DFT results

* Sr3ZrHfTiO9 (Amm2), at 6 GPa: DFT (r2SCAN) largest Sr–ligand distance in the first coordination shell 2.936 angstrom, relative volume variation -3.170 %
* Sr2Tl2NP (#47), at 0.5 GPa: DFT (r2SCAN) largest Sr–ligand distance in the first coordination shell 3.346 angstrom, relative volume variation -1.336 %
* Sr4Fe4O11 (#65): DFT (r2SCAN) largest Sr–ligand distance in the first coordination shell 2.959 angstrom
* SrCaTiSnO6 (#47), at 7.5 GPa: DFT (PBEsol) largest Sr–ligand distance in the first coordination shell 2.776 angstrom, relative volume variation -3.872 %